DFT results

GeSc4Te7 (No. 164) was studied in DFT-PBE, where its mean electron effective mass equals 0.61 electron masses. Experiment gives TiO2 (anatase, I41/amd) an electron mass of 1 m_e (approximate). Within GFN1-xTB (tight binding), brookite TiO2 (No. 61) (remark: doubtful) is found to have a mean electron effective mass of 2.80 electron masses. TaSbO5 (No. 107) was studied in DFT-PBE, where its mean electron effective mass equals 0.84 electron masses. Si2GeO6 (No. 21) (biaxial ε_∥ = +1%, (010) plane) was studied in DFT (LDA), where its mean electron effective mass equals 0.55 electron masses. SnSi2O6 (No. 5) (P = 16 GPa) was studied in AM05, where its mean electron effective mass equals 0.43 electron masses. Within rev-vdW-DF2, tetragonal BiOBr (-0.75% strain applied along the [100] axis) is found to have a mean electron effective mass of 0.40 electron masses. GaAl2P3 (No. 156) was studied in DFT (LDA), where its mean electron effective mass equals 0.33 electron masses. YBiGaN3 (P3m1) was studied in DFT (r2SCAN), where its mean electron effective mass equals 0.18 electron masses.